{"formula": "Ruddlesden-Popper phase Sr3Ti2O7 with 4 Ca substituted for Sr in a cell of 2 formula units", "case": "lowest arrangement found, stress-free, space group Cmc21, the ideal Ruddlesden-Popper cell's axes a ≤ b, single domain at 0 K and fixed strain", "xc": "PBEsol", "remark": "the same calculation in r2SCAN+rVV10 missed its lab check; the field probably drives it into or near another form; the cell is polar, so this may be a frozen ferroelectric's response", "b-axis large-signal dielectric constant κ for a ±1 MV/cm field swing": 96.0, "induced dipole moment per unit volume along b at 1 MV/cm (dielectrically stiffer sense) [μC/cm2]": 5.83, "charged energy density for a b-axis field of 1 MV/cm with the dielectrically stiffer polarity [J/cm³]": 2.72, "induced polarisation along the b axis at 1 MV/cm (softer polarity) [μC/cm2]": 10.99, "charged energy density for a b-axis field of 1 MV/cm with the dielectrically softer polarity [J/cm³]": 6.37}
{"formula": "initially bare Si(111), with adatoms and rest atoms (2×2), after adsorbing 1.3 H per nm²", "case": "1.53 nm² cell", "xc": "r2SCAN+rVV10", "remark": "from a provisional projection", "average H–Si ICOHP of added H bonded to 1 Si [eV]": -5.96, "average H–Si ICOBI of added H atoms coordinated to 1 Si": 0.94}
{"formula": "cubic AlAs", "case": "Ca incorporated on the Al sublattice, each chemical potential set to the energy per atom of the pure element", "xc": "rev-vdW-DF2 with HSE06 band edges", "remark": "not checked against measurements", "formation energy ΔE_f with the Fermi level at the center of the bandgap [eV]": 0.69, "q minimizing the formation energy E_f(q) at E_F = E_g/2 above the VBM [e]": -1}
{"formula": "zinc-blende GaP", "sg": "F-43m, #216", "case": "Ta incorporated on the Ga sublattice", "xc": "r2SCAN", "remark": "this charge state isn't settled", "net atomic charge of Ta from Bader analysis, defect charge state -1 [e]": 1.31}